1. SC16 GaAs, (001) surface, film thickness 7.1 Å: PBE calculated band gap 1.30 eV; vs observed: bulk GaAs (phase not stated): band gap 1.42 eV (298 K, direct, intrinsic)
2. ordered Sr0.5Ca0.5O (P-6m2), (11-20) surface, film thickness 3.4 Å: HSE06+D3(BJ) calculated band gap 1.39 eV
3. YAlSi (yttrium aluminum silicide) (Cmcm): PBE calculated band gap 0.00 eV
4. AgBr (silver bromide) (F-43m): vdW-DF-cx calculated band gap 1.30 eV; vs observed: AgBr (Fm-3m): band gap 2.8 eV
5. HfTiZr2O8 (hafnium titanium zirconium oxide) (P-1): PBEsol calculated band gap 2.44 eV
6. Na2S3 (sodium sulfide) (Cmc21): LDA calculated band gap 1.04 eV
7. AlPO4 (I-4), (100) surface, film thickness 7.6 Å: HSE06@PBE calculated band gap 5.63 eV; vs observed: bulk AlPO4 (phase not stated): optical gap 8.1 eV
8. ordered MgSe0.4Te0.6 (C2/m): PBE0@PBE calculated band gap 2.16 eV